Computed values

rev-vdW-DF2 gives the band of the O-H stretch of weakly hydrogen-bonded OH bonded to Ga (one mode per cell) at the reacting site before the step O-H* + SiH3(NiPr2) → O-SiH3* + HNiPr2 on amorphous InGaZnO4 with a surface OH density of 6.9 nm⁻² (supercell cross-section 1.2 nm²) (remark: such values missed their lab check in r2SCAN+rVV10; one small patch, and a learned potential made the glass) a band position (harmonic approximation) of 3661 1/cm. PBEsol gives the band of the bend of OH bonded to Si (mixed with the Si-O stretch of OH bonded to Si; motion of the slab's own bonds; the lower in wavenumber of 2 such; one mode per cell) at the reacting site before the step Zn-O-H* + Hf(NMe2)4 → Zn-O-Hf(NMe2)3* + HNMe2 (earlier: ZnMe2 binds at O-H and loses Me as CH4, then H2O replaces the grafted group's Me with OH, releasing CH4) on α-cristobalite SiO2(101) slab bearing 4.9 single silanols (≡Si-OH) per square nanometer of surface (supercell cross-section 1.6 nm²) (remark: such values missed their lab check in r2SCAN+rVV10) a band position (harmonic approximation) of 981 1/cm. PBEsol predicts that the band of the Si-H stretch of SiH bonded to three Si (the lower in wavenumber of 2 such; one mode per cell) at the reacting site after the step H2O(g) → OH* + H* (at two bonded surface atoms (bare Si and bare Si)) on otherwise H-covered Si(110) (1.3 nm² cell) (remark: the product may have lower forms) has a band position (harmonic approximation) of 2015 1/cm. RPBE predicts that B on a lattice site adjacent to a Li interstitial in diamond-cubic germanium [No. 227] (at the measured lattice, charge 0, C3v symmetry, local vibrational mode: the highest of 4, mainly a stretch of Ge-B) (remark: may depend on the cell's size and k-points) has a harmonic wavenumber ν̃ of 580 1/cm. RPBE at r²SCAN's lattice gives a P-for-Si substitution adjacent to an O interstitial in 4H-silicon carbide (4H polytype, charge -1, Cs symmetry, local vibrational mode: the highest of 5, mostly of atoms other than the defect's O and P, in a phonon gap) (remark: its lab check passed, but had no case like this) a harmonic wavenumber ν̃ of 702 1/cm. PBEsol predicts that the band of the Al-C stretch of CH3 bonded to Al (mixed with the rock of CH3 bonded to Al; one mode per cell) at the reacting site after the step AlMe2(OiPr) → AlMe(OiPr)* + Me* on clean Mo(110) surface (supercell cross-section 1.1 nm²) (remark: such values missed their lab check in r2SCAN+rVV10; the product may have lower forms) has a band position (harmonic approximation) of 623 1/cm. PBEsol at r²SCAN's lattice predicts that a Si-for-La substitution adjacent to a vacancy on the O sublattice in hexagonal lanthana [No. 164] (charge +3, at a 4-fold site of O, 6-fold site of O and a 4-fold site of O, C1 symmetry, local vibrational mode: the highest of 4) (remark: its lab check passed, but had no case like this) has a harmonic wavenumber ν̃ of 818 1/cm. HSE06 at r²SCAN's lattice gives a C-for-O substitution adjacent to a F-for-O substitution in alpha-aluminum oxide (charge -3, C1 symmetry, local vibrational mode: the highest of 2) (remark: its lab check passed, but had no case like this) a harmonic wavenumber for a supercell of 80 lattice sites with single-k-point sampling of 1006 1/cm. r²SCAN predicts that a Ga-for-Si substitution adjacent to an O interstitial in zincblende Si0.5Ge0.5 (an ordered alloy, charge -1, Cs symmetry, local vibrational mode: the highest of 3, mainly a stretch of Si-O) has a harmonic wavenumber ν̃ of 1005 1/cm, a harmonic wavenumber for a supercell of 64 lattice sites with single-k-point sampling of 1011 1/cm, a harmonic wavenumber after ¹⁶O → ¹⁸O isotopic substitution of the defect's oxygen of 962 1/cm and a harmonic vibrational frequency with silicon-30 substituted for silicon-28 at a site 1.61 Å from the defect's oxygen atom of 997 1/cm. PBEsol at r²SCAN's lattice gives Al on Mg's site next to B on Mg's site in MgO [Fm-3m] (charge +1, Cs symmetry, local vibrational mode: the 2nd highest of 3) (remark: its lab check passed, but had no case like this) a harmonic wavenumber ν̃ of 799 1/cm. RPBE at r²SCAN's lattice gives B on Al's site next to a vacancy of N in wurtzite AlN [P63mc] (charge +2, Cs symmetry, local vibrational mode: the highest of 2) a harmonic wavenumber ν̃ of 975 1/cm. r²SCAN+rVV10 gives a gain peak (mostly the rock of CH3 bonded to N) in the infrared difference spectrum (after less before, reacting groups only, field normal to the surface, 20 cm-1 line width) of the step N-H* + Hf(NMe2)4 → N-Hf(NMe2)3* + HNMe2 on (10-10) face of beta-Si3N4 carrying 4.5 NH2 sites and 4.5 NH sites per nm² (supercell cross-section 1.3 nm²) (remark: such values missed their lab check in r2SCAN+rVV10; the product may have lower forms) a band position (harmonic approximation) of 1277 1/cm. PBEsol predicts that a N-for-Se substitution in 2H-tungsten diselenide [No. 194] (2H polytype, at the measured lattice, charge -1, C3v symmetry, local vibrational mode: the 3rd highest of 3, mostly of atoms other than the defect's N, in a phonon gap) (remark: its lab check passed, but had no case like this) has a harmonic wavenumber ν̃ of 165 1/cm. r²SCAN gives S on N's site next to interstitial F in wurtzite GaN [P63mc] (charge 0, Cs symmetry, local vibrational mode: the 5th highest of 7, in a phonon gap) (remark: its lab check passed, but had no case like this) a harmonic wavenumber ν̃ of 390 1/cm and a harmonic vibrational wavenumber after ³²S → ³⁴S substitution of one S atom 2.35 Å from the F of the defect of 387 1/cm. rev-vdW-DF2 predicts that the band of the bend of OH bonded to two Hf (the highest in wavenumber of 4 such; 2 modes per cell) at the reacting site after the step O-H* + O-HfCl3* → (O)2HfCl2* + HCl (earlier: HfCl4 binds at O-H and loses Cl as HCl; one surface proton had also moved) on (001) facet of monoclinic HfO2 hydroxylated to 7.6 bridging OH sites per nm² (supercell cross-section 1.1 nm²) (remark: such values missed their lab check in r2SCAN+rVV10; the product may have lower forms) has an intensity-weighted mean harmonic frequency of 1142 1/cm. rev-vdW-DF2 predicts that the band of the antisymmetric deformation of CH3 bonded to three Ru (2 modes per cell) at the reacting site after the step SiMe3* → SiMe2* + Me* (earlier: SiMe3(NMe2) dissociates at its bond to NMe2) on clean Ru(0001) surface (supercell cross-section 1.0 nm²) (remark: such values missed their lab check in r2SCAN+rVV10; the product may have lower forms) has an intensity-weighted mean harmonic frequency of 1275 1/cm.